{"compound": "zircon-type ZrSiO4", "system": "Cr atom occupying a Si lattice site (Cr_Si)", "method": "HSE06", "distance from the Cr atom to its nearest neighbour, O (charge +2) [Å]": 1.61, "displacement of the Cr atom from the lattice site (charge +2) [Å]": 0.00, "distance from the Cr atom to its nearest neighbour, O (charge +1) [Å]": 1.66, "displacement of the Cr atom from the lattice site (charge +1) [Å]": 0.00, "distance from the Cr atom to its nearest neighbour, O (charge 0) [Å]": 1.73, "displacement of the Cr atom from the lattice site (charge 0) [Å]": 0.00}
{"compound": "Pb2ZrTiO6", "space_group": "R3m", "system": "Cr on Pb's site, on the 3a site with 9 O neighbours at a mean 2.77 Å", "method": "HSE06", "distance from the Cr atom to its nearest neighbour, O (charge -1) [Å]": 2.00, "displacement of the Cr atom from the lattice site (charge -1) [Å]": 1.32, "distance from the Cr atom to its nearest neighbour, O (charge -2) [Å]": 2.07, "displacement of the Cr atom from the lattice site (charge -2) [Å]": 0.70}